First-principles data

| Compound | Symmetry | Case | Functional | Magnetic moment [μB/atom] |
|---|---|---|---|---|
| Co7Al | Fm-3m | +0.8% biaxial strain in the (001) plane | DFT (LDA) | 1.16 |